Simulation summary

Formula; Space group; Functional; Remark; Formation energy from the elements [eV atom⁻¹]
CdHgSeTe; Pmm2, No. 25; vdW-DF2; -; -0.35
In₂Al₂NAs₃; P3m1, No. 156; PBEsol; -; -0.09
SrCaPd₂Al₄Si₂; C2, No. 5; PET-OMAD-S (machine-learned potential); -; -0.57
C₂H₆Zn; P2₁/c, No. 14; optB88-vdW; doubtful: it includes the strain energy of another functional's geometry; -0.06